First-principles data

Compound & System & Method & Remark & Result \\
\hline
c-BN & Si at an interstitial site, in the lowest form on its migration path & HSE06 hybrid DFT & a rival form or path lies close; not checked against measurements & relaxation volume of the defect with charge +2, electron chemical potential at the VBM 18.1 Å^3; ΔV$_{rel}$ (q = +2, E$_{F}$ = E$_{C}$) 19.1 Å^3 \\
α-quartz SiO$_{2}$ & Mg–Ge defect pair (Mg$_{\mathrm{Si}}$–Ge$_{\mathrm{Si}}$), in its lowest form at each charge & r2SCAN meta-GGA & not checked against measurements & relaxation volume of the defect with charge -1, electron chemical potential at the VBM 17.5 Å^3; ΔV$_{rel}$ (q = -1, E$_{F}$ = E$_{C}$) 2.6 Å^3 \\